Computed values

crystal  functional  binding energy E$_{b}$ [eV]  log10 ΔV$_{T}$ [mV]  log₁₀ of the leakage current density through the gate stack in A/cm²  base-10 logarithm of the telegraph noise in µV
F on a 3-fold site neighboring Y in a 5 nm HfO$_{2}$ film over a 1 nm SiO$_{2}$ interfacial layer with a +0.2 V dipole layer  VASP (PBEsol, Makov-Payne)  0.518  0.496  -4.89  2.56